## Sr2CoVO6 in Fm-3m
HSE06 results
D_calc: 5.859 g/cc
avg. NN distance r_NN: 2.031 Å
lattice parameter along the a axis: 7.560 Å
average nearest-neighbor distance at the 6-coordinate V site: 1.865 Å

## TiSSe in Cm, fixed VSSe cell
HSE06+D3(BJ) results
calculated energy band gap: 0.5 eV